Calculated properties

1. Na2MgZnAs2 (P-4m2, no. 115): PET-OMAD-S (machine-learned potential) elastic constant C44 18.90 GPa, Poisson's ratio (Hill average) 0.252, longitudinal speed of sound in a polycrystal 4.181 km/s, transverse speed of sound in a polycrystal 2.408 km/s, elastic Debye temperature 287.6 K